DFT results

DFT-PBE predicts that Na12Au2CuAgO8 (space group Amm2) has a formation energy of -1.1 eV atom⁻¹.
DFT-PBE gives the (110) surface of zinc-blende AlAs (space group F-43m) (10.0 Å film) a surface energy of 0.7 J/m2.
DFT-PBEsol predicts that the marcasite-type OsSb₂ (100) surface (film thickness 6.0 Å) has a work function φ of 4.6 eV.
rev-vdW-DF2 predicts that a two-dimensional (2D) nanosheet of Bi₂SnSe₂Te₂ (space group R3m) (2L) has an energy of cleavage of 0.6 J/m2.
DFT-PBEsol gives the NiPdCoMn (110) surface (space group Pmm2) (film thickness 4.2 Å) a work function φ of 4.9 eV.
DFT-PBE gives the CuPt-ordered In₀.₅Ga₀.₅Sb (11-20) surface (film thickness 11.4 Å) a surface energy of 0.4 J/m2.
WC predicts that the face-centered cubic Rh (001) surface (film thickness 11.5 Å) has a work function φ of 5.2 eV. Experiment gives Rh (Fm-3m) a work function of 4.98 eV (thermionic).
r²SCAN+SOC predicts that the PtIrGeSi (010) surface (space group Pmc2₁) (film thickness 12.2 Å) has a work function φ of 4.9 eV.